* Si(100)-(2×1)-H phase with all dimers doubly occupied as H–Si–Si–H, band of the twist of CH2 bonded to C and Si (mixed with the rock of CH3 bonded to C; the lower in wavenumber of 2 such; one mode per cell) at the reacting site after the step Si-H* + Si(nPr)Cl3 → Si-Si(nPr)Cl2* + HCl, 1.2 nm² cell: r2SCAN+rVV10 (remark: not checked against measurements; this method's intensities are noisy on Si and Ge, and weak ones by twofold or more; the product may have lower forms) out-of-plane IR intensity per cell 5.0 km/mol
* hydroxylated (101) face of α-cristobalite SiO₂ with 4.9 OH nm⁻² present as single silanols, band of the bend of CH bonded to two C and Ru (mixed with the C-C stretch of CH bonded to two C and Ru; the 4th highest in wavenumber of 5 such; 2 modes per cell) at the reacting site after the step O-H* + RuCp2 → O-Ru(C5H5)* + CpH, 1.6 nm² cell: PBEsol (remark: not checked against measurements; the product may have lower forms) out-of-plane IR intensity per cell 87 km/mol